DFT results

compound; space group; system; method; remark; result
ordered Sn0.75Ge0.25O2; Immm; Al(Ge) defect; r²SCAN with HSE06 band edges; further charges may be stable; "zero-phonon line for electron capture in charge state 0 2.01 eV; reorganization energy for electron capture by the q = 0 defect 1.04 eV; avg. phonon energy (e⁻ capture at q = 0) 56 meV; lower-bound Huang-Rhys factor for capture of an electron by the defect with charge 0 18.6; classical ΔE_b for nonradiative electron capture at charge 0 0.23 eV; luminescence band maximum for radiative capture of an electron by the defect with charge 0 0.97 eV"
CsOH·3H2O; P21/c; Cs vacancy; r²SCAN+rVV10 with HSE06 band edges; further charges may be stable; "zero-phonon line for electron capture in charge state 0 4.12 eV; reorganization energy for electron capture by the q = 0 defect 2.32 eV; avg. phonon energy (e⁻ capture at q = 0) 122 meV; classical ΔE_b for nonradiative electron capture at charge 0 0.35 eV; luminescence band maximum for radiative capture of an electron by the defect with charge 0 1.80 eV; PL FWHM (300 K, electron capture, initial charge 0) 1.26 eV"
YAl3N4; Cm; Y vacancy; r²SCAN with HSE06 band edges; further charges may be stable; "ZPL energy for hole capture by the -1 charge state 2.29 eV; structural relaxation energy after a defect of charge -1 captures a hole 0.89 eV; average vibrational quantum for hole capture by a center of charge -1 54 meV; lower bound on the Huang–Rhys factor S for hole capture in charge state -1 16.7; classical hole capture barrier from the configuration coordinate diagram (initial charge -1) 0.55 eV; peak emission energy E_em for hole capture at charge -1 (if radiative) 1.40 eV"
ferroelectric lithium niobate; -; Cl(O) defect; HSE06; further charges may be stable; "ZPL energy for hole capture by the 0 charge state 4.30 eV; structural relaxation energy after a defect of charge 0 captures a hole 0.85 eV; average vibrational quantum for hole capture by a center of charge 0 86 meV; lower bound on the Huang–Rhys factor S for hole capture in charge state 0 9.9; classical hole capture barrier from the configuration coordinate diagram (initial charge 0) 3.48 eV; peak emission energy E_em for hole capture at charge 0 (if radiative) 3.45 eV"
CuMgVO4; Cmcm; Mg(Cu) defect; r²SCAN with HSE06 band edges; further charges may be stable; "ZPL energy for hole capture by the 0 charge state 1.73 eV; structural relaxation energy after a defect of charge 0 captures a hole 0.66 eV; average vibrational quantum for hole capture by a center of charge 0 63 meV; lower bound on the Huang–Rhys factor S for hole capture in charge state 0 10.5; classical hole capture barrier from the configuration coordinate diagram (initial charge 0) 0.43 eV; peak emission energy E_em for hole capture at charge 0 (if radiative) 1.07 eV"
ordered In0.25Al0.75Sb; P-43m; Sb(In) defect; r²SCAN+rVV10 with HSE06 band edges; further charges may be stable; "ZPL energy for hole capture by the 0 charge state 0.86 eV; structural relaxation energy after a defect of charge 0 captures a hole 0.06 eV; peak emission energy E_em for hole capture at charge 0 (if radiative) 0.80 eV; emission FWHM at 300 K for hole capture in charge state 0 0.13 eV"
Lu2Ge2O7; P-1; O vacancy, site 2i at 0.04 0.9 0.64; r²SCAN with HSE06 band edges; further charges may be stable; "ZPL energy for hole capture by the 0 charge state 2.98 eV; structural relaxation energy after a defect of charge 0 captures a hole 1.58 eV; average vibrational quantum for hole capture by a center of charge 0 47 meV; lower bound on the Huang–Rhys factor S for hole capture in charge state 0 33.9; classical hole capture barrier from the configuration coordinate diagram (initial charge 0) 0.31 eV; peak emission energy E_em for hole capture at charge 0 (if radiative) 1.40 eV"
KScO2; R-3m; F(O) defect; r²SCAN with HSE06 band edges; further charges may be stable; "ZPL energy for hole capture by the 0 charge state 4.95 eV; structural relaxation energy after a defect of charge 0 captures a hole 0.81 eV; average vibrational quantum for hole capture by a center of charge 0 63 meV; lower bound on the Huang–Rhys factor S for hole capture in charge state 0 12.9; classical hole capture barrier from the configuration coordinate diagram (initial charge 0) 5.27 eV; peak emission energy E_em for hole capture at charge 0 (if radiative) 4.14 eV"
strontium gallate; P21/c; Li(Sr) defect, reduced coordinates (0.22, 0.61, 0.23), position 4e; DD-RSH-CAM; -; "zero-phonon line for electron capture in charge state 0 4.06 eV; reorganization energy for electron capture by the q = 0 defect 1.70 eV; avg. phonon energy (e⁻ capture at q = 0) 52 meV; lower-bound Huang-Rhys factor for capture of an electron by the defect with charge 0 32.8; classical ΔE_b for nonradiative electron capture at charge 0 0.82 eV; luminescence band maximum for radiative capture of an electron by the defect with charge 0 2.36 eV"
NaP15; P-1; P vacancy, site 2i at 0.11 0.91 0.35; r²SCAN+rVV10 with HSE06 band edges; further charges may be stable; "ZPL energy for hole capture by the 0 charge state 1.28 eV; structural relaxation energy after a defect of charge 0 captures a hole 0.83 eV; average vibrational quantum for hole capture by a center of charge 0 19 meV; lower bound on the Huang–Rhys factor S for hole capture in charge state 0 43.7; classical hole capture barrier from the configuration coordinate diagram (initial charge 0) 0.06 eV"
gallium vanadate; C2/m; Va(Ga) defect; r²SCAN with HSE06 band edges; further charges may be stable; "zero-phonon line for electron capture in charge state +1 2.09 eV; reorganization energy for electron capture by the q = +1 defect 1.05 eV; avg. phonon energy (e⁻ capture at q = +1) 72 meV; lower-bound Huang-Rhys factor for capture of an electron by the defect with charge +1 14.5; classical ΔE_b for nonradiative electron capture at charge +1 0.26 eV; luminescence band maximum for radiative capture of an electron by the defect with charge +1 1.04 eV"
scheelite-type CaMoO4; I41/a; O vacancy; r²SCAN with HSE06 band edges; further charges may be stable; "zero-phonon line for electron capture in charge state +2 2.51 eV; reorganization energy for electron capture by the q = +2 defect 1.24 eV; avg. phonon energy (e⁻ capture at q = +2) 55 meV; lower-bound Huang-Rhys factor for capture of an electron by the defect with charge +2 22.5; classical ΔE_b for nonradiative electron capture at charge +2 0.32 eV; luminescence band maximum for radiative capture of an electron by the defect with charge +2 1.27 eV"
SrZnPF; P4/nmm; P on F's site; r²SCAN with HSE06 band edges; -; "ZPL energy for hole capture by the +1 charge state 0.93 eV; structural relaxation energy after a defect of charge +1 captures a hole 0.68 eV; average vibrational quantum for hole capture by a center of charge +1 26 meV; lower bound on the Huang–Rhys factor S for hole capture in charge state +1 25.8; classical hole capture barrier from the configuration coordinate diagram (initial charge +1) 0.02 eV"
In6WO12; R-3; Cr(In) defect; HSE06; further charges may be stable; "zero-phonon line for electron capture in charge state +1 2.06 eV; reorganization energy for electron capture by the q = +1 defect 1.65 eV; avg. phonon energy (e⁻ capture at q = +1) 68 meV; lower-bound Huang-Rhys factor for capture of an electron by the defect with charge +1 24.3; classical ΔE_b for nonradiative electron capture at charge +1 0.03 eV"
Al2Se3; Cc; interstitial Al; r²SCAN with HSE06 band edges; further charges may be stable; "ZPL energy for hole capture by the +2 charge state 1.70 eV; structural relaxation energy after a defect of charge +2 captures a hole 0.82 eV; average vibrational quantum for hole capture by a center of charge +2 26 meV; lower bound on the Huang–Rhys factor S for hole capture in charge state +2 31.3; classical hole capture barrier from the configuration coordinate diagram (initial charge +2) 0.24 eV; peak emission energy E_em for hole capture at charge +2 (if radiative) 0.88 eV"
BaSi6ON8; Imm2; Al(Si) defect, Wyckoff 4d, x = 0, y = 0.34, z = 0.46; r²SCAN with HSE06 band edges; further charges may be stable; "zero-phonon line for electron capture in charge state 0 4.73 eV; reorganization energy for electron capture by the q = 0 defect 0.88 eV; avg. phonon energy (e⁻ capture at q = 0) 77 meV; lower-bound Huang-Rhys factor for capture of an electron by the defect with charge 0 11.4; classical ΔE_b for nonradiative electron capture at charge 0 4.20 eV; luminescence band maximum for radiative capture of an electron by the defect with charge 0 3.85 eV"